Task: estimate the HSE06+D3(BJ) result for C4H9NO4Se (Pc).
Answer: calculated E_g 5.15 eV

Q: What does hybrid DFT (HSE06) give for Cd6Hg2S7Se (P3m1)?
A: The calculated lowest direct band-gap energy E_dir is 1.287 eV.

Task: estimate the DFT (r2SCAN) result for Au3AlSbP (P21/m).
Answer: density of electronic states g(E) within roughly 0.4 eV on either side of the Fermi level 0.326 states/eV per atom

Task: estimate the vdW-DF3-opt2 result for Rb2YBiS4 (P2/m).
Answer: formation energy per atom -1.50 eV atom⁻¹

Q: What does HSE12s give for PtCo3Ge4 (C2/m)?
A: The cell volume per atom is 13.6 Å^3/atom.

Q: What does MACE-MPA-0+D3(BJ) (machine-learned potential) give for MnLa2CdO6 (R-3)?
A: The bulk modulus B is 141 GPa.

Q: What does hybrid DFT (HSE06) give for Rb2CaBr2I2 (I4/mmm)?
A: The calculated lowest direct band-gap energy E_dir is 4.979 eV.

Task: estimate the DFT (PBEsol) result for Pd2GdSi2 (I4/mmm).
Answer: a-axis length 4.110 angstrom, c 9.936 angstrom, density 8.434 g/cm^3, ⟨d_NN⟩ 2.534 angstrom, minimum distance from Pd to its nearest neighbors 2.443 angstrom and longest Pd bond length in the first coordination shell 2.443 angstrom

Task: estimate the PET-OMat-S (machine-learned potential) result for Zn4Fe5Si (P4/mmm) (remark: without LO-TO splitting).
Answer: maximum zone-center phonon frequency (no LO-TO splitting) 318 cm^-1

Task: estimate the HSE06+D3 result for SnSr2I6 (R-3m) (at 2 gigapascals).
Answer: calculated E_g 2.44 eV

Task: estimate the DFT (PBEsol) result for MnNiBa6 (P-31c) (remark: not the ground state).
Answer: cell volume per atom 45.6 Å^3/atom

Q: What does SevenNet-l3i5 (machine-learned potential) give for Al2CrTa3C2 (P3m1)?
A: The bulk modulus B is 183 GPa.